Computed values

compound, space group, functional, remark, ΔE_mix vs. Pm-3m Rb₃KH₄ and Pm-3m Cs₃KH₄ [meV per atom]
CsRb2KH4, P4/mmm, PET-OMAD-S (machine-learned potential), doubtful: the cell and its end members may not have kept one structure, 6.137